Computed values

Within r2SCAN+rVV10, Ca3Se8Y4 in C2/m is found to have a states at the Fermi level per eV per atom of its element (Ca 3d) of 0.18, a states at the Fermi level per eV per atom of its element (Y 4d) of 0.64 and a states at the Fermi level per eV per atom of its element (Se 4p) of 0.041.